Simulation summary

HSE06 ΔSCF on r²SCAN geometries predicts that amorphous Ga-Zn-O with Ga:Zn = 2:1 (defect-free, quenched sample 1) (remark: such values missed their lab check; a learned potential made the glass) has an average O 1s − Ga 2p core-level binding energy difference minus that of crystalline β-Ga2O3 of -0.12 eV and a Δ[EB(O 1s) − EB(Zn 2p)] (mean binding energies, relative to crystalline ZnO) of -0.06 eV.

HSE06 ΔSCF on r²SCAN geometries predicts that amorphous In-Ga-Zn oxide (In:Ga:Zn = 1:1:4) (defect-free) (remark: such values missed their lab check; a learned potential made the glass) has a change in the mean binding-energy difference O 1s less Ga 2p (relative to crystalline β-Ga2O3, mean over 4 quenched samples) of -0.28 eV, a change in the mean binding-energy difference O 1s less Ga 2p (relative to crystalline β-Ga2O3, lowest of 4 quenched samples) of -0.45 eV, a change in the mean binding-energy difference O 1s less Ga 2p (relative to crystalline β-Ga2O3, highest of 4 quenched samples) of -0.17 eV, a 1σ spread of the change in the mean binding energy difference (O 1s − Ga 2p) across 4 quenched samples of 0.13 eV, a change in the mean binding-energy difference O 1s less In 3d (relative to crystalline In2O3, mean over 4 quenched samples) of 0.09 eV and a change in the mean binding-energy difference O 1s less In 3d (relative to crystalline In2O3, lowest of 4 quenched samples) of 0.01 eV.